Compound	Space group	Case	Functional	Theoretical min. direct gap [eV]	observed
BiSbTe3	Cm	sheet, 2 layers	r2SCAN+D3(BJ)	0.637	-
wurtzite CdSe	P63mc	(11-20) surface, 4.3 Å film	PBE0@PBE	3.688	bulk CdSe (P63mc): band gap = 1.7 eV (300 K)
Bi2Sb2Se3Te3	C2/m, No. 12	2D sheet, 2L	r2SCAN+D4	0.618	-
InGaAs2	P3m1	(11-20) surface, 4.1 Å film	PBEsol	1.740	Ga0.5In0.5As (alloy, F-43m): band gap = 0.72 eV (polycrystal, 300 K, direct, n = 5e16 to 2.5e18 cm-3, photoconductivity)
rock-salt SrO	Fm-3m	(001) surface, 13.0 Å film	HSE06	3.417	bulk SrO (NaCl type, Fm-3m): smallest direct gap = 5.79 eV (single crystal, 2 K, direct gap at X point)
KAuS	Cmcm, No. 63	(100) slab, thickness t = 12.5 Å	HSE06@PBE	2.969	-
Mg3P2	Pn-3m	-	PBE0@PBE	2.519	Mg3P2 (Ia-3): band gap = 1.6 eV (approximate value)
Cd2ZnSSe2	I-4m2, No. 119	(100) slab, thickness t = 4.2 Å	r2SCAN+D3(BJ)	2.348	-
InGaO3	R3c, No. 161	(11-20) slab, thickness t = 10.5 Å	PBEsol	1.491	bulk InGaO3 (β-Ga2O3 type, C2/m): band gap = 3.3 eV (approximate)
GaSb	-	(11-20)-oriented film, t ≈ 8 Å, outermost Sb atoms replaced with P	HSE06	2.089	-
Li2HfF6	P-31m, No. 162	-	HSE06@PBE	10.13	-
Pb3SSeTe	P3m1, No. 156	(11-20) slab, thickness t = 4.3 Å	HSE06@PBE	2.081	-